{"formula": "LaInO3", "sg": "P6_3/mmc, No. 194", "case": "uniaxial strain ∥ [11-20]: -3%, transverse dimensions constant", "xc": "r²SCAN", "strain energy [meV per atom]": 9.706, "stress along the uniaxial loading direction (positive for tension) [GPa]": -6.747}
{"formula": "ZnSnBi2", "sg": "I-42d, No. 122", "case": "ε_[001] = -0.75%, uniaxial", "xc": "PET-OMat-S (machine-learned potential)", "strain energy [meV per atom]": 0.175, "stress along the uniaxial loading direction (positive for tension) [GPa]": -0.189}
{"formula": "MgCN2", "sg": "P6_3/mmc, No. 194", "case": "+0.75% [1-100]/[11-20] shear strain", "xc": "r²SCAN", "strain energy [meV per atom]": 0.104, "shear stress τ [GPa]": 0.416}
{"formula": "Ba2WO5", "sg": "Pnma, No. 62", "case": "ε_[100] = +2.4%, uniaxial", "xc": "CHGNet 0.3.0+D3(BJ) (machine-learned potential)", "strain energy [meV per atom]": 2.193, "stress along the uniaxial loading direction (positive for tension) [GPa]": 1.784}